Computed values

[transition-state theory on r2SCAN+rVV10] amorphous HfO2 surface bearing 6.7 OH groups per nm², reaction O-H* + MoO2Cl2 → O-MoO2Cl* + HCl at a full inhibitor layer of trimethoxy(propyl)silane (bound by Si(nPr)(OMe)3 + H* → SiC5H13O2* + CH4O; 2.5 per nm²), less one molecule per cell,, in-plane cell area 1.19 nm², pressure of the gas 10 Pa (remark: not checked against measurements; one patch of a glass that a learned potential made; the separated products may be too high; with estimated vibrations): EA (Arrhenius) for volatile product desorption at 400 °C = 0.38 eV, log10(A_des / s⁻¹) for the gaseous product at 400 °C = 15.7, log10(k_des/s⁻¹) of the gaseous product at 400 °C = 12.9
[transition-state theory on ωB97M-V//r2SCAN+rVV10] SiC (4H polytype, (0001) surface, one OH bound to each top Si), reaction Mo(CO)6 → Mo(CO)5* + CO, in-plane cell area 0.98 nm², pressure of the gas 10 Pa (remark: not checked against measurements; on the hexagonally stacked one of this polytype's two terraces): EA (Arrhenius) for volatile product desorption at 250 °C = 0.08 eV, log10(k_des/s⁻¹) of the gaseous product at 250 °C = 13.0
[transition-state theory on ωB97M-V//r2SCAN+rVV10] Cl-covered α-cristobalite SiO2(101) (Cl coverage 4.9 nm⁻²), reaction Cl* + BuSH → SBu* + HCl (BuSH = butanethiol), in-plane cell area 1.63 nm², pressure of the gas 10 Pa (remark: not checked against measurements): EA (Arrhenius) for volatile product desorption at 250 °C = 0.20 eV, log10(k_des/s⁻¹) of the gaseous product at 250 °C = 13.0
[transition-state theory on optB88-vdW//r2SCAN+rVV10] monoclinic ZrO2(-111), hydroxylated (4.5 bridging OH per nm²), reaction C4H10O3P* + H2O → BuPO3H2 + OH* at a full inhibitor layer of butylphosphonic acid (bound by BuPO3H2 + OH* → PC4H10O3* + H2O; 4.5 per nm²), in-plane cell area 1.33 nm², pressure of the gas 10 Pa (remark: r2SCAN+rVV10 missed its lab check on layers' densities and losses; other bonds change too; the reference surface relaxed to a lower form): EA (Arrhenius) for volatile product desorption at 250 °C = 1.58 eV, log10(k_des/s⁻¹) of the gaseous product at 250 °C = 5.6
[transition-state theory on ωB97M-V//r2SCAN+rVV10] amorphous Si3N4 with 4.3×10¹⁴ cm⁻² NH2 and 4.3×10¹⁴ cm⁻² NH, reaction [C2H3O2]* + Hf(MeCp)2Me2 → Me* + [C2H3O2]Hf(MeCp)2Me (Hf(MeCp)2Me2 = dimethylbis(methylcyclopentadienyl)hafnium) at a full inhibitor layer of acetic acid (bound by AcOH + NH2* → C2H3O2* + NH3; 4.3 per nm²), less one molecule per cell,, in-plane cell area 1.16 nm², pressure of the gas 10 Pa (remark: not checked against measurements; its edge-sharing tetrahedra may be unusually reactive; one patch of a glass that a learned potential made; the slab has a lower form; with estimated vibrations): EA (Arrhenius) for volatile product desorption at 250 °C = 0.87 eV, log10(k_des/s⁻¹) of the gaseous product at 250 °C = 10.9
[transition-state theory on HSE06-D3(BJ)//r2SCAN+rVV10] amorphous Ta2O5 surface bearing 4.7 OH groups per nm², reaction O-H* + RuCp2 → O-Ru(C5H5)* + CpH (RuCp2 = bis(cyclopentadienyl)ruthenium), in-plane cell area 1.27 nm², pressure of the gas 10 Pa (remark: not checked against measurements; one patch of a glass that a learned potential made; the slab has a lower form): EA (Arrhenius) for volatile product desorption at 250 °C = 1.19 eV, log10(k_des/s⁻¹) of the gaseous product at 250 °C = 6.7
[transition-state theory on rev-vdW-DF2//r2SCAN+rVV10] amorphous TiO2 with 4.1 OH per nm², reaction O-H* + Mo(NtBu)2(NMe2)2 → O-Mo(NtBu)2(NMe2)* + HNMe2 (Mo(NtBu)2(NMe2)2 = bis(tert-butylimido)bis(dimethylamido)molybdenum), 1.46 nm² cell, gas at 10 Pa (remark: not checked against measurements; one patch of a glass that a learned potential made; with estimated vibrations): EA (Arrhenius) for volatile product desorption at 250 °C = 1.38 eV, log10(k_des/s⁻¹) of the gaseous product at 250 °C = 3.8
[transition-state theory on optB88-vdW//r2SCAN+rVV10] Cu(100), with half a layer of Cl in fourfold hollows (c(2×2)), reaction Cl* + H2 → H* + HCl, in-plane cell area 1.01 nm², pressure of the gas 10 Pa (remark: not checked against measurements): EA (Arrhenius) for volatile product desorption at 250 °C = 0.12 eV, log10(k_des/s⁻¹) of the gaseous product at 250 °C = 11.7
[transition-state theory on HSE06-D3(BJ)//r2SCAN+rVV10] amorphous Al2O3 surface bearing 7.2 OH groups per nm², reaction O-H* + B2H6 → O-B2H5* + H2, in-plane cell area 1.11 nm², pressure of the gas 10 Pa (remark: not checked against measurements; one patch of a glass that a learned potential made; other bonds change too; the slab has a lower form): EA (Arrhenius) for volatile product desorption at 250 °C = 0.03 eV, log10(k_des/s⁻¹) of the gaseous product at 250 °C = 12.8
[transition-state theory on HSE06-D3(BJ)//r2SCAN+rVV10] AlN(0001), with NH2 on three in four of the top Al atoms and NH3 on the rest, carrying the product of N-H* + Ru(EtCp)2 → N-Ru(EtCp)* + EtCpH, reaction Ru(EtCp)* + H2 → RuH* + EtCpH, in-plane cell area 1.00 nm², pressure of the gas 10 Pa (remark: not checked against measurements; a structure isn't fully relaxed; the polar slab has an unscreened field; the precursor's own reaction is doubtful; the reference surface relaxed to a lower form): EA (Arrhenius) for volatile product desorption at 250 °C = 2.10 eV, log10(k_des/s⁻¹) of the gaseous product at 250 °C = -1.3
[transition-state theory on optB88-vdW//r2SCAN+rVV10] a-MoO3 with 4.1 OH/nm² (Mo native oxide model), reaction O-H* + Hf(NMe2)4 → O-Hf(NMe2)3* + HNMe2 (Hf(NMe2)4 = tetrakis(dimethylamido)hafnium) at a full inhibitor layer of aniline (bound by aniline + OH* → C6H6N* + H2O; 2.7 per nm²), in-plane cell area 1.46 nm², pressure of the gas 10 Pa (remark: not checked against measurements; a structure isn't fully relaxed; one patch of a glass that a learned potential made; with estimated vibrations): EA (Arrhenius) for volatile product desorption at 250 °C = 0.89 eV, log10(k_des/s⁻¹) of the gaseous product at 250 °C = 10.1
[transition-state theory on r2SCAN+rVV10] amorphous InGaZnO4 surface bearing 6.9 OH groups per nm², reaction Ru(tmm)(CO)3 → Ru(tmm)(CO)2* + CO (Ru(tmm)(CO)3 = tricarbonyl(trimethylenemethane)ruthenium), in-plane cell area 1.16 nm², pressure of the gas 10 Pa (remark: not checked against measurements; one patch of a glass that a learned potential made; the slab has a lower form; with estimated vibrations): EA (Arrhenius) for volatile product desorption at 250 °C = 0.18 eV, log10(A_des / s⁻¹) for the gaseous product at 250 °C = 14.0, log10(k_des/s⁻¹) of the gaseous product at 250 °C = 12.2